BEEF-vdW run on CHf4N4Nb (R3m, #160), at the lattice parameters of Ti4NbCN4 finished: DOS within ~0.2 eV of EF = 0.260 states/eV per atom
r²SCAN run on Cu2Se4Si (I-42m, #121), (110) biaxial strain, ε = +2.4% finished: DOS within ~0.2 eV of EF = 0.805 states/eV per atom, strain energy Es = 4.973 meV/atom, avg. in-plane stress (+ = tension) = 1.584 GPa
DFT-LDA run on Gd3SnS (Pm-3m) finished: DOS within ~0.2 eV of EF = 1.447 states/eV per atom, spin polarization near EF = -52.11 %, maximum local spin moment = 6.801 μB
GGA-PBEsol run on Ce2N2Cl5 (Cmmm), at 4 GPa (remark: doubtful) finished: DOS within ~0.2 eV of EF = 0.804 states/eV per atom
r2SCAN+rVV10 run on Cu6Ni (Fmmm, #69) finished: DOS within ~0.2 eV of EF = 0.407 states/eV per atom
r²SCAN run on half-Heusler ErNiSb (F-43m), +1% biaxial strain in the (110) plane finished: DOS within ~0.2 eV of EF = 2.019 states/eV per atom, average electron speed at the Fermi level = 0.168 10⁵ m/s, spin polarization near EF = -99.11 %, maximum local spin moment = 2.943 μB, strain energy Es = 2.568 meV/atom, avg. in-plane stress (+ = tension) = 1.876 GPa
AM05 run on C4Ta3V (Pm-3m, #221) finished: DOS within ~0.2 eV of EF = 0.440 states/eV per atom
r²SCAN run on AgIn4Y5 (P4/mmm, #123) finished: DOS within ~0.2 eV of EF = 0.607 states/eV per atom
r²SCAN run on Ag2CuAlSe4 (I-4), +2.4% uniaxial strain along [001] finished: DOS within ~0.2 eV of EF = 0.757 states/eV per atom, strain energy Es = 0.778 meV/atom, longitudinal stress in uniaxial tension (+) or compression (−) = 0.535 GPa
GGA-PBEsol run on CdZr2Mo (P4/mmm) finished: DOS within ~0.2 eV of EF = 0.840 states/eV per atom
BEEF-vdW run on Ba2HfO6Ta (P4/mmm, #123), (110) biaxial strain, ε = -1% finished: DOS within ~0.2 eV of EF = 0.255 states/eV per atom, strain energy Es = 3.365 meV/atom, avg. in-plane stress (+ = tension) = -3.585 GPa
r²SCAN run on CoNi3Pd (Imm2, #44), +2.4% axial strain along [001] at fixed cross-section finished: DOS within ~0.2 eV of EF = 1.060 states/eV per atom, spin polarization near EF = -73.66 %, maximum local spin moment = 2.043 μB
GGA-PBEsol run on TaCu5Au4 (C2/m) finished: DOS within ~0.2 eV of EF = 0.313 states/eV per atom
r²SCAN run on CoRu8 (I4/mmm, #139), at the lattice parameters of Fe8Co finished: DOS within ~0.2 eV of EF = 1.171 states/eV per atom, spin polarization near EF = -6.82 %, maximum local spin moment = 1.747 μB
PBEsol+SOC run on tetragonal FeMoO6Sr2 (I4/m, #87) finished: DOS within ~0.2 eV of EF = 0.181 states/eV per atom, maximum local spin moment = 3.696 μB, highest atom-resolved orbital moment mL in absolute value = 0.048 μB
r2SCAN+D3(BJ) run on TaW2S2Se4 (P3m1), at 4 GPa finished: DOS within ~0.2 eV of EF = 0.285 states/eV per atom